Calculated properties

compound  space group  case  functional  remark  result
surface decomposition of CH3CHCH2* to CH3CCH2* + H* on the Si termination of tetragonal-phase WSi2(112)  -  -  harmonic transition-state theory on optB88-vdW//rev-vdW-DF2  the same calculation in rev-vdW-DF2 missed its lab check on barriers  200 °C forward rate constant, log10(k/s⁻¹) 0.6; 300 °C forward rate constant, log10(k/s⁻¹) 2.8; 400 °C forward rate constant, log10(k/s⁻¹) 4.4; common logarithm of the rate constant of the back reaction in s⁻¹ per site, at 300 °C and unit coverages 0.3; log10 of the reactive sticking probability at 300 °C -4.0
interstitial H near the pseudomorphic Al0.25Ga0.75N/GaN(0001) interface  -  2.5 Å into the Al0.25Ga0.75N from interface 1, the Ga face, (0001), of GaN against Al0.25Ga0.75N, bonded to 1 N at charge +1, bonded to 3 Ga at charge -1  TASK  one site in one model; a metastable level in HSE06; the same calculation in HSE06 missed its lab check  defect transition level (0/-1) above EV of GaN 1.39 eV
reaction [Y(H2O)8]³⁺ + C2O4²⁻ ⇌ [Y(C2O4)(H2O)7]⁺ + H2O in aqueous solution  -  ligand, in any protonation state: oxalate  PBE0-D3(BJ)/SMD//B3LYP-D4 with 12 explicit outer waters  the same calculation in ωB97M-V/SMD missed its lab check; the method's mean absolute error on like measurements is 2.2 log units  log10 K_assoc at T = 25 °C 7.1
CoSi  P213  S in an interstitial position  r2SCAN + defect scattering theory  not checked against measurements; only the initial slope, as a whole at.% may add far less; may not be converged with the cell's size; a host atom left its site as it relaxed  Δρ0/c in the dilute limit 2170 μΩ cm per at.%